Compound & Symmetry & Case & Functional & Remark & Formation energy with Fermi level in mid gap [eV] \\
\hline
NdSF & P4/nmm & O dopant on a F site (O$_{F}$), at the allowed chemical potentials that minimize its formation energy & r²SCAN with HSE06 band edges & - & 0.36 \\
barium metatantalate & P$\bar{3}$1m & La dopant on a Ba site (La$_{Ba}$), at the allowed chemical potentials that minimize its formation energy & r²SCAN with HSE06 band edges & - & -0.46 \\
scheelite-type SrMoO4 & I41/a & interstitial Mo, in the growth that favours it most & r²SCAN with HSE06 band edges & further charges may be stable & 1.19 \\
barium silicofluoride & R$\bar{3}$m & Cr dopant on a Si site (Cr$_{Si}$), at the allowed chemical potentials that minimize its formation energy & r²SCAN with HSE06 band edges & - & -1.12 \\
andalusite (Al$_2$SiO$_5$) & - & Ti dopant on an Al site (Ti$_{Al}$), 4e site, x = 0, y = 0, z = 0.24, in the growth limit that most favours the defect & r²SCAN with HSE06 band edges & - & 0.05 \\
B1 baria & - & La dopant on a Ba site (La$_{Ba}$), at the allowed chemical potentials that minimize its formation energy & r²SCAN with HSE06 band edges & further charges may be stable & -1.55 \\
AuAgO$_2$ & P2$_1$/c & Gd dopant on an Ag site (Gd$_{Ag}$), at the chemical potentials of the host's decomposition phases & r²SCAN with HSE06 band edges & further charges may be stable & 2.74 \\
HgIn4As4Se & R3m & Mn on In's site, site 3a at 0 0 0.6, in the growth that favours it most & r²SCAN+rVV10 with HSE06 band edges & - & 1.18 \\
Mg2SiO4 & Cmc21 & interstitial Mg, in the growth that favours it most & r²SCAN with HSE06 band edges & further charges may be stable & 3.93 \\
InMg$_2$SbN$_4$ & Pmn2$_1$ & antisite In on the Mg sublattice (In$_{Mg}$), at the chemical potentials of the host's decomposition phases & r²SCAN with HSE06 band edges & further charges may be stable & -0.41 \\
Al2(CN2)3 & R-3c & Ti on Al's site, in equilibrium with the phases into which the crystal would decompose & r²SCAN with HSE06 band edges & - & 0.72 \\
potassium orthostannate & P$\bar{1}$ & Cl dopant on an O site (Cl$_{O}$), 2i site at (0.13, 0.66, 0.58), under the growth conditions most favorable for the defect & r²SCAN with HSE06 band edges & - & 1.11 \\
Al$_6$Sr$_2$O$_{11}$ & Pnnm & interstitial Sr (Sr$_{i}$), at the allowed chemical potentials that minimize its formation energy & r²SCAN with HSE06 band edges & - & 0.61 \\
sillenite Bi$_{12}$GeO$_{20}$ & - & Al dopant on a Ge site (Al$_{Ge}$), at the allowed chemical potentials that minimize its formation energy & r²SCAN with HSE06 band edges & - & 0.25 \\
Ba4Bi2O & I4mm & interstitial Ba, in the growth that favours it most & r²SCAN+rVV10 with HSE06 band edges & further charges may be stable & 0.41 \\
yttrium orthoscandate & P6$_3$cm & Mg dopant on a Sc site (Mg$_{Sc}$), at the allowed chemical potentials that minimize its formation energy & r²SCAN with HSE06 band edges & - & -0.12 \\